* (110)-oriented tetragonal Pt₄Ni₄Ga surface (I4/mmm, No. 139), 11.1 Å film: DFT-LDA (remark: doubtful: it includes the strain energy of another functional's geometry) surface energy per unit area 2.69 J/m2
* SrCaMg2Hg4Al4 (C2/m): DFT (r2SCAN) formation enthalpy -0.27 eV per atom
* (100)-oriented tetragonal Mg₆AuZn surface (I4/mmm, No. 139), 4.6 Å film: hybrid DFT (HSE06) (remark: doubtful: it includes the strain energy of another functional's geometry) surface energy per unit area 0.76 J/m2
* orthorhombic La₂Ni₄GeP₃ (Cmm2, No. 35), As substitutional on P (AsP) (site 3 of 3), 1 in 9: DFT (r2SCAN) substitutional energy 0.33 eV
* hexagonal SrHf₃As₄ (P6₃/mmc, No. 194), Ti substitutional on Hf (TiHf) (site 2 of 2), 1 in 18: hybrid DFT (HSE06) DOS near EF (about ±0.4 eV) 0.293 states/eV per atom
* alpha-GeSe, O substitutional on Se (OSe), 1 in 16: r²SCAN+rVV10 unit-cell parameter a 10.97 angstrom, b lattice parameter 3.747 angstrom, c lattice constant 4.565 angstrom, average distance from the dopant site to its 3 nearest neighbors 1.995 angstrom, volumetric strain based on volume per atom -1.411 %
* monoclinic Cu₂HgSiSe₂Te₂ (C2, No. 5), As substitutional on Se (AsSe), 1 in 8: hybrid DFT (HSE06) substitutional energy 1.29 eV
* Mo2Zn, (10-10) film, about 12 Å thick ({211} on the underlying cubic axes), with Al for the outermost Mo: MGGAC vacuum work function 4.74 eV
* Heusler ScCu₂Ga (Fm3̄m, No. 225), Lu substitutional on Sc (LuSc), 1 in 8: rev-vdW-DF2 (remark: doubtful: it includes the strain energy of another functional's geometry) substitutional energy 0.23 eV
* theta-MnN, Sb substitutional on Mn (SbMn), 1 in 16: DFT (r2SCAN) (remark: doubtful) substitutional energy 3.90 eV
* trigonal SiC (P3m1, No. 156), Li substitutional on Si (LiSi) (site 5 of 5), 1 in 35: DFT (r2SCAN) net spin magnetisation per cell 3 μ_B, largest atomic spin magnetic moment 0.382 μ_B
* (101̄0)-oriented trigonal Mg₂Ir₃Sb surface (P3̄m1, No. 164), 3.8 Å film: hybrid DFT (HSE06) (remark: doubtful: it includes the strain energy of another functional's geometry) surface energy per unit area 1.88 J/m2
* rhombohedral MgLaPd₂ (R3̄m, No. 166): DFT (PBEsol) (remark: without LO-TO splitting) highest optical phonon frequency at Γ 288 cm^-1
* tetragonal ScPd₅S (P4/mmm, No. 123): HSE12 DOS near EF (about ±0.4 eV) 0.277 states/eV per atom
* monoclinic Ga₆P₄AsSb (Pm, No. 6), S substitutional on As (SAs), 1 in 4: DFT-LDA (remark: doubtful: it includes the strain energy of another functional's geometry) substitutional energy -0.12 eV
* A15 Mo3Pt (Pm-3n): GAM Voigt-Reuss-Hill Poisson ratio ν_VRH 0.299, longitudinal sound speed in the polycrystalline material 5.662 km/s, transverse wave speed cT in a polycrystalline solid 3.031 km/s, Debye temperature derived from elastic moduli 403.0 K
* orthorhombic Zr₃AuC (Cmcm, No. 63): r²SCAN+SOC DOS near EF (about ±0.4 eV) 0.597 states/eV per atom
* Ti3CrTe8 (R-3m), neutral Cr-on-Ti antisite, 24-atom cell: r²SCAN+rVV10 DOS near EF (about ±0.4 eV) 0.355 states/eV per atom, spin polarisation in the vicinity of the Fermi level 20.19 %, net spin magnetisation per cell 8.056 μ_B, largest atomic spin magnetic moment 3.079 μ_B
* Rh2Sn (Pnma): BEEF-vdW DOS near EF (about ±0.4 eV) 0.742 states/eV per atom
* orthorhombic SrMg₆La₅ (Immm, No. 71): DFT (PBEsol) DOS near EF (about ±0.4 eV) 1.020 states/eV per atom, G_VRH 19.99 GPa, VRH Young's modulus 50.09 GPa, Voigt-Reuss-Hill Poisson ratio ν_VRH 0.253, longitudinal sound speed in the polycrystalline material 3.793 km/s, transverse wave speed cT in a polycrystalline solid 2.181 km/s
* tetragonal MoCu₅ (P4/mmm, No. 123), Pd substitutional on Cu (PdCu) (site 2 of 3), 1 in 45: SG4 (remark: doubtful) DOS near EF (about ±0.4 eV) 0.487 states/eV per atom
* monoclinic IrCu₂In₃ (C2/m, No. 12): PET-OMat-S (machine-learned potential) cell volume per atom 17.2 Å3/atom
* rhombohedral Rb₃K₂CuP₂ (R3̄m, No. 166): DFT (r2SCAN) G_VRH 9.76 GPa, VRH Young's modulus 25.31 GPa, elastic stiffness constant C11 39.21 GPa, elastic stiffness constant C12 14.96 GPa, elastic stiffness constant C13 5.77 GPa, elastic stiffness constant C33 56.09 GPa
* monoclinic BiAlTe₃ (P2₁/m, No. 11): DFT (PBEsol) cell volume per atom 36.2 Å3/atom